DFT results

PBEsol on r2SCAN geometries gives interstitially incorporated Ir in amorphous Ta75Si25 (relaxed from the largest voids, mean over sites) (remark: not checked against measurements; a learned potential made the glass) a formation energy with μ_Ir = E(bulk Ir) of -0.11 eV.
RPBE on rescaled r2SCAN geometries predicts that N bound to the Ni vacancy in Ni-Al compound NiAl (space group Pm-3m, no. 221) (N next to 1 Ni and 4 Al, including the vacancy's formation, N taken from N2 gas, removed Ni referred to the pure element) (remark: not checked against measurements) has a solution energy E_sol excluding zero-point energy of 1.95 eV and a solution energy with zero-point vibrational energy (ZPVE) evaluated at the r2SCAN level of 1.98 eV.
r2SCAN+rVV10 gives one HF molecule in amorphous phase of SiO2 (at one cell's lowest site, centred 2.63 Å from the nearest atom of the undisturbed glass, closest contact H to O 1.73 Å) (remark: not checked against measurements; a learned potential made the glass) an incorporation energy relative to the isolated gas species (negative if bound) of -0.49 eV and a zero-point energy correction to the solution energy of 0.07 eV.
r2SCAN on r2SCAN+rVV10 geometries gives one N2 molecule in amorphous phosphosilicate with a 1:8 phosphorus-to-silicon atom ratio (represented by Si32P4O74) (at one cell's lowest site, centred 2.73 Å from the nearest atom of the undisturbed glass, closest contact N to O 2.74 Å) (remark: not checked against measurements; the glass is a bond-switching model) an incorporation energy relative to the isolated gas species (negative if bound) of 0.05 eV.
PBEsol on r2SCAN geometries gives an extra Ca atom in organosilicate glass (SiCOH) with one methyl group to each Si (charge 0, mean over cells' lowest sites) (remark: not checked against measurements; the glass is a bond-switching model) a formation energy with μ_Ca = E(bulk Ca) of 0.01 eV and an E_sol (ref. free Ca atom) of -2.10 eV.
r²SCAN gives the Pt_C defect in titanium carbide (TiC) (space group Fm-3m, no. 225) (rich limits set by the pure elements or spontaneous vacancies, ignoring other compounds) (remark: not checked against measurements) a Pt impurity formation energy in the Ti-rich limit, referenced to bulk Pt of 3.90 eV and a Pt impurity formation energy in the C-rich limit, referenced to bulk Pt of 4.70 eV.
PBEsol on rescaled r2SCAN geometries gives O trapped at a vacancy of Ta in TaN (space group P-62m) (the lowest of the inequivalent Ta sites, O next to 3 Ta and 6 N, including the vacancy's formation, O taken from H2O with release of H2, removed Ta referred to the pure element) (remark: not checked against measurements) a solution energy E_sol excluding zero-point energy of 3.46 eV and a solution energy with zero-point vibrational energy (ZPVE) evaluated at the r2SCAN level of 3.28 eV.
PBEsol on r2SCAN geometries predicts that the Ru_O defect in iridium oxide (IrO2) (space group P4_2/mnm, no. 136) (remark: not checked against measurements) has a solution energy of Ru relative to bulk Ru and O2 of 6.80 eV.
optB86b-vdW on r2SCAN geometries predicts that the Si_Nb defect in niobium nitride (Nb2N) (space group P-31m, no. 162) (rich limits set by the pure elements or spontaneous vacancies, ignoring other compounds) (remark: not checked against measurements) has a Si impurity formation energy in the Nb-rich limit, referenced to bulk Si of 2.64 eV and a Si impurity formation energy in the N-rich limit, referenced to bulk Si of 1.06 eV.
r2SCAN+rVV10 on r2SCAN geometries gives interstitially incorporated Ga in amorphous Si4O5N2 (charge +1, Fermi level at mid-gap, mean over cells' lowest sites) (remark: not checked against measurements; a learned potential made the glass) a formation energy with μ_Ga = E(bulk Ga) of 0.74 eV and an E_sol (ref. free Ga atom) of -2.29 eV.
RPBE on r2SCAN geometries predicts that the Cu_W defect in tungsten nitride (WN) (space group Pm-3m, no. 221) (remark: not checked against measurements) has a solution energy of Cu relative to bulk Cu and bulk W of 2.94 eV.
HSE06 on r2SCAN geometries predicts that interstitially incorporated Na in amorphous ZnSnO3 (charge +1, Fermi level at mid-gap, mean over cells' lowest sites) (remark: not checked against measurements; a learned potential made the glass) has an E_sol (ref. free Na atom) of -3.96 eV.
r²SCAN predicts that interstitially incorporated Sb in amorphous Si3N4 (charge +1, Fermi level at mid-gap, mean over cells' lowest sites) (remark: not checked against measurements; a learned potential made the glass; the guest binds to a flaw of the glass in some cells) has a formation energy with μ_Sb = E(bulk Sb) of 3.49 eV and an E_sol (ref. free Sb atom) of 0.95 eV.
r2SCAN+rVV10 on r2SCAN geometries predicts that an extra La atom in fluorosilicate glass (SiOF) with 7% F (charge 0, mean over cells' lowest sites) (remark: not checked against measurements; the glass is a bond-switching model) has a formation energy with μ_La = E(bulk La) of 0.18 eV and an E_sol (ref. free La atom) of -4.03 eV.
HSE06 on r2SCAN geometries predicts that interstitially incorporated In in amorphous Si3N4 (charge +1, Fermi level at mid-gap, mean over cells' lowest sites) (remark: not checked against measurements; a learned potential made the glass; the guest binds to a flaw of the glass in some cells; the glass settled further in some cells) has an E_sol (ref. free In atom) of -0.91 eV.
r²SCAN gives H bound to the Si vacancy in nickel silicide (Ni3Si) (space group Pm-3m, no. 221) (H next to 3 Ni, including the vacancy's formation, H taken from H2 gas, removed Si referred to the pure element) (remark: not checked against measurements) a solution energy E_sol excluding zero-point energy of 3.24 eV and a ZPE-corrected solution energy of 3.30 eV.
PBEsol on r2SCAN geometries predicts that the Pd_Si defect in nickel silicide (NiSi) (space group Pnma, no. 62) (remark: not checked against measurements; may not be converged with the cell's size) has a solution energy of Pd relative to bulk Pd and bulk Si of 1.41 eV.
PBEsol on rescaled r2SCAN geometries gives interstitial H in NbC (space group Fm-3m) (most stable site, H next to 1 C, H taken from H2 gas) (remark: not checked against measurements; the defect's cell may have distorted, which slightly raises its energy) a solution energy E_sol excluding zero-point energy of 1.90 eV and a solution energy with zero-point vibrational energy (ZPVE) evaluated at the r2SCAN level of 2.05 eV.
HSE06 on r2SCAN geometries gives an extra Y atom in hydrogenated amorphous silicon nitride (SiN:H) with 20% H (charge +1, Fermi level at mid-gap, mean over cells' lowest sites) (remark: not checked against measurements; the glass is a bond-switching model) an E_sol (ref. free Y atom) of -6.13 eV.
r²SCAN predicts that W on Ru's site in RuTi (space group Pm-3m) (rich limits set by the pure elements or spontaneous vacancies, ignoring other compounds) (remark: not checked against measurements) has a W impurity formation energy in the Ru-rich limit, referenced to bulk W of 1.61 eV and a W impurity formation energy in the Ti-rich limit, referenced to bulk W of -0.09 eV.
r²SCAN predicts that bismuth interstitial in hydrogenated SiCN glass, 39 at.% hydrogen (charge -1, Fermi level at mid-gap, mean over cells' lowest sites) (remark: not checked against measurements; the glass is a bond-switching model) has a formation energy with μ_Bi = E(bulk Bi) of 1.95 eV and an E_sol (ref. free Bi atom) of -0.33 eV.
r2SCAN+rVV10 predicts that one N2 molecule in methylated silica glass (SiCOH) with equal numbers of methyl groups and Si atoms (simulation cell Si22C22O33H66) (at one cell's lowest site, centred 2.16 Å from the nearest atom of the undisturbed glass, closest contact N to H 2.58 Å) (remark: not checked against measurements; the glass is a bond-switching model) has an incorporation energy relative to the isolated gas species (negative if bound) of -0.17 eV and a zero-point energy correction to the solution energy of 0.03 eV.
RPBE on rescaled r2SCAN geometries gives N bound to a monovacancy in Pd (space group Fm-3m, no. 225) (N next to 5 Pd, including the vacancy's formation, N taken from NH3 with release of H2) (remark: not checked against measurements; run without spin, though r2SCAN would give the crystal moments) a solution energy E_sol excluding zero-point energy of 3.17 eV and a solution energy with zero-point vibrational energy (ZPVE) evaluated at the r2SCAN level of 2.76 eV.
r2SCAN+rVV10 on rescaled r2SCAN geometries predicts that the O_i defect in Nb-Al compound NbAl3 (space group I4/mmm, no. 139) (most stable site, O next to 5 Al and 1 Nb, O taken from O2 gas) (remark: not checked against measurements) has a solution energy E_sol excluding zero-point energy of -1.68 eV and a solution energy with zero-point vibrational energy (ZPVE) evaluated at the r2SCAN level of -1.67 eV.
PBEsol on r2SCAN geometries predicts that Au interstitial in hydrogenated amorphous silicon (a-Si:H, 10 at.% H) (charge +1, Fermi level at mid-gap, mean over cells' lowest sites) (remark: not checked against measurements; a learned potential made the glass; the glass settled further in some cells) has a formation energy with μ_Au = E(bulk Au) of -0.21 eV and an E_sol (ref. free Au atom) of -3.94 eV.
RPBE on r2SCAN geometries predicts that an extra W atom in amorphous Ta4N (relaxed from the largest voids, mean over sites) (remark: not checked against measurements; a learned potential made the glass) has a formation energy with μ_W = E(bulk W) of 0.72 eV.
rev-vdW-DF2 on r2SCAN+rVV10 geometries predicts that one Ar atom in methyl-terminated OSG (SiCOH) with Me/Si ≈ 0.67 (Si27C18O45H54 cell) (at one cell's lowest site, centred 2.81 Å from the nearest atom of the undisturbed glass, closest contact Ar to H 2.90 Å) (remark: not checked against measurements; the glass is a bond-switching model) has an incorporation energy relative to the isolated gas species (negative if bound) of -0.19 eV.
r²SCAN predicts that an extra La atom in organosilicate glass (SiCOH) with CH2 as a quarter of its bridges (charge +2, Fermi level at mid-gap, mean over cells' lowest sites) (remark: not checked against measurements; the glass is a bond-switching model) has a formation energy with μ_La = E(bulk La) of 0.76 eV and an E_sol (ref. free La atom) of -3.17 eV.
PBEsol on rescaled r2SCAN geometries predicts that H bound to the Ni vacancy in nickel silicide (Ni2Si) (space group Pnma, no. 62) (the lowest of the inequivalent Ni sites, H next to 2 Ni and 1 Si, including the vacancy's formation, H taken from H2 gas, removed Ni referred to the pure element) (remark: not checked against measurements) has a solution energy E_sol excluding zero-point energy of 1.71 eV and a solution energy with zero-point vibrational energy (ZPVE) evaluated at the r2SCAN level of 1.76 eV.
r²SCAN predicts that an isolated Mg atom dissolved in a-SiOₓ of composition x = 1.5 (charge +2, Fermi level at mid-gap, mean over cells' lowest sites) (remark: not checked against measurements; the glass is a bond-switching model; the glass settled further in some cells) has a formation energy with μ_Mg = E(bulk Mg) of 1.61 eV and an E_sol (ref. free Mg atom) of -0.10 eV.
PBEsol on rescaled r2SCAN geometries predicts that O bound to the Ti vacancy in titanium aluminum carbide (Ti2AlC) (space group P6_3/mmc, no. 194) (O next to 3 Ti, one Al atom moved from its own site to a site of Ti, including the vacancy's formation, O taken from H2O with release of H2, removed Ti referred to the pure element) (remark: not checked against measurements) has a solution energy E_sol excluding zero-point energy of 2.63 eV and a solution energy with zero-point vibrational energy (ZPVE) evaluated at the r2SCAN level of 2.41 eV.
optB86b-vdW on r2SCAN geometries gives the Cu_V defect in vanadium nitride (V2N) (space group P-31m, no. 162) (remark: not checked against measurements) a solution energy of Cu relative to bulk Cu and bulk V of 2.75 eV.